Compound, Symmetry, Case, Theory, Remark, Surface energy relative to the bulk and H2 molecules [J/m²]
wurtzite SiGe, -, "(10-10) facet, 13.5 Å slab, dangling bonds saturated with H", PET-MAD-S 1.6 (machine-learned potential), -, 0.273
GeSi5, "Imm2, #44", "(100) facet, 7.8 Å slab, dangling bonds saturated with H", PET-MAD-S 1.6 (machine-learned potential), -, 0.265
SnSi2Ge3, "I-4m2, #119", "(100) facet, 4.1 Å slab, dangling bonds saturated with H", DFT (PBEsol), -, 0.290
Sn2GeSi, "P3m1, #156", "(11-20) facet, 4.3 Å slab, dangling bonds saturated with H", DFT-LDA, doubtful: it includes the strain energy of another functional's geometry, 0.081
zincblende SnGe, -, "(110) facet, 10.8 Å slab, dangling bonds saturated with H", DFT-LDA, -, 0.269
4H-SiC, "P6_3mc, #186", "(10-10) facet, 5.4 Å slab, dangling bonds saturated with H", r2SCAN meta-GGA, -, -0.013
Si, "C2/m, #12", "(110) facet, 10.2 Å slab, dangling bonds saturated with H", DFT (PBEsol), -, 0.140
Ge-I, -, "(111) facet, 13.3 Å slab, dangling bonds saturated with H", DFT (PBEsol), doubtful: it includes the strain energy of another functional's geometry, 0.275
SnGe3, P3m1, "(11-20) surface, 6.2 Å film, hydrogen-capped", DFT (PBEsol), -, 0.351
SnSi3, "P3m1, #156", "(11-20) facet, 4.1 Å slab, dangling bonds saturated with H", DFT (PBE), -, 0.133
hexagonal diamond Sn, -, "(0001) facet, 11.3 Å slab, dangling bonds saturated with H", DFT (PBEsol), -, 0.386
Si3Ge2Sn, "P3m1, #156", "(11-20) facet, 6.0 Å slab, dangling bonds saturated with H", PET-OMat-S (machine-learned potential), -, 0.128
Si3GeSn2, Imm2, "(100) surface, 8.2 Å film, hydrogen-capped", PET-OMat-S (machine-learned potential), -, 0.094
Ge3Si, "P3m1, #156", "(11-20) facet, 8.0 Å slab, dangling bonds saturated with H", DFT (PBE), -, 0.292
Ge2Si, "C2/c, #15", "(001) facet, 9.7 Å slab, dangling bonds saturated with H", r2SCAN meta-GGA, -, 0.223
SiGeC2, "P-4m2, #115", "(100) facet, 7.9 Å slab, dangling bonds saturated with H", r2SCAN meta-GGA, -, -0.200
SnGe4Si, "Imm2, #44", "(100) facet, 6.1 Å slab, dangling bonds saturated with H", PET-OMat-S (machine-learned potential), -, 0.219
SnSi5, "Imm2, #44", "(010) facet, 5.9 Å slab, dangling bonds saturated with H", PW91, doubtful: it includes the strain energy of another functional's geometry, 0.120
C, Fd-3m, "(111) surface, 6.2 Å film, hydrogen-capped", PET-OMat-S (machine-learned potential), -, -1.006
SnSi2, "I-4m2, #119", "(100) facet, 6.2 Å slab, dangling bonds saturated with H", DFT-LDA, doubtful: it includes the strain energy of another functional's geometry, 0.105